We ran r²SCAN+rVV10 on the (101) surface of Bi4TiBa4 (space group P-42_1c, no. 114) and found that its surface energy is 0.48 J/m².

When the (001) surface of Rh2SrGe2 (space group I4/mmm, no. 139) is calculated with r2SCAN, the surface energy is 0.97 J/m².

When the (001) surface of BiGaZr3N2 (space group P2_1/m, no. 11) is calculated with r2SCAN, the surface energy is 0.39 J/m².

When the (10-11) surface of wurtzite copper(I) iodide is calculated with r2SCAN (remark: may be polar), the surface energy is 0.17 J/m².